{"formula": "BaPRu", "sg": "P2₁3", "xc": "r2SCAN+rVV10", "ΔHf [eV/atom]": -0.7}